A neutral nickel antisite on the tantalum site in cubic TaNiSi (F-43m) (24-atom host supercell) was studied in PBEsol, where its density of states within about 0.4 eV of the Fermi energy equals 0.519 states/eV per atom.
S substituting for Te (5-fold site) in a sheet of LaTe3 (1 in 24) was studied in WC, where its density of states within about 0.4 eV of the Fermi energy equals 0.264 states/eV per atom.